{"compound": "c-Si", "system": "indium-vacancy complex (In_Si–V_Si), charge 0, spin 1/2, about C2h symmetry, nucleus: Si with 3 Si at 2.35 to 2.38 Å and 1 In at 2.86 Å, with the most spin, mean of 2 alike", "method": "DD-PBE0 on HSE06 geometries", "remark": "sensitive to the k-mesh", "Voronoi atomic spin population ρ [electrons]": 0.177}